freestanding ZrO₂ membrane with (100) faces and 6 cation layers, derived from the polar oIII polymorph (Pca2_1), spontaneous polarization along c, 1×2 cell, bare surfaces, co-doped with 1 Nb (on Zr) and 1 N (on O) per 51 Å², dopants in the outermost cation plane; LDA on r2SCAN+rVV10 geometries (remark: the same calculation in r2SCAN+rVV10 missed its lab check; the doped film is only metastable with the dopants in the middle); segregation energy from the film's middle (negative if favorable) -0.708 eV per Nb